DFT results

formula & symmetry & case & method & density of states within about 0.2 eV of the Fermi level [states/eV per atom] \\
\hline
La$_4$CoAg$_2$ & C2/m, monoclinic & at p = 6 GPa & r²SCAN & 0.871 \\